Simulation summary

- SrCaMgGa (F-43m): HSEsol lowest Γ-point phonon frequency excluding acoustic modes (imaginary reported as negative) 80.93 cm⁻¹
- Sc4Ga3N7 (R3m, no. 160), on the lattice of Sc4In3N7: PBEsol lowest Γ-point phonon frequency excluding acoustic modes (imaginary reported as negative) -220.5 cm⁻¹
- In4P2NSb (P3m1, no. 156): r²SCAN lowest Γ-point phonon frequency excluding acoustic modes (imaginary reported as negative) 31.18 cm⁻¹
- ScZn2GaAl (Imm2, no. 44), on the lattice of LaZn2GaAl: PBEsol lowest Γ-point phonon frequency excluding acoustic modes (imaginary reported as negative) 46.20 cm⁻¹
- CdAsSe3 (R-3), on the lattice of CdPSe3: rVV10 lowest Γ-point phonon frequency excluding acoustic modes (imaginary reported as negative) 33.59 cm⁻¹
- Zn3HgS2Se2 (R3m): r²SCAN lowest Γ-point phonon frequency excluding acoustic modes (imaginary reported as negative) 27.44 cm⁻¹
- Ti4GaSn (P-6m2, no. 187), -1.5% biaxial strain in the (11-20) plane: r²SCAN lowest Γ-point phonon frequency excluding acoustic modes (imaginary reported as negative) 89.80 cm⁻¹
- Ba2Sn3O8 (C2/m, no. 12), -0.75% biaxial strain in the (001) plane: HISS lowest Γ-point phonon frequency excluding acoustic modes (imaginary reported as negative) 98.43 cm⁻¹
- monoclinic arsenic telluride, -1.5% uniaxial strain along [001]: rVV10 lowest Γ-point phonon frequency excluding acoustic modes (imaginary reported as negative) 40.13 cm⁻¹
- Pb6Se3TeS2 (C2/m, no. 12): PET-OMAD-S (machine-learned potential) lowest Γ-point phonon frequency excluding acoustic modes (imaginary reported as negative) -37.51 cm⁻¹
- K2GaH5 (P4/mmm): PBEsol+D3(BJ) lowest Γ-point phonon frequency excluding acoustic modes (imaginary reported as negative) 95.42 cm⁻¹
- CsGeSbBr6 (P312, no. 149): PBEsol lowest Γ-point phonon frequency excluding acoustic modes (imaginary reported as negative) 14.24 cm⁻¹, ⟨ε_∞⟩ 3.941, n_∞ (orientational average) 1.985, optical anisotropy Δn (n_e − n_o) -0.316